formula  case  method  remark  E<sub>B</sub>(Hf 4f7/2) (adsorbate-free surface E<sub>vac</sub> = 0, calibrated to one experimental line) [eV]
amorphous HfO<sub>2</sub> with 6.7 F atoms/nm²  surface Hf atom (bonded to 5 O and F, and to Cl of the adsorbate; 3.4 Å below the adsorbate-free surface's top heavy atom) beside intact adsorbed AlCl3, coverage 0.84 per nm²  r²SCAN ΔSCF on r²SCAN+rVV10 geometries  its lab check passed, but had no case like this; one small patch, and a learned potential made the glass; the surface is metastable, as it has a lower form; its calibration, in a metal, may not carry over; less sure for a transition metal in a compound  22.50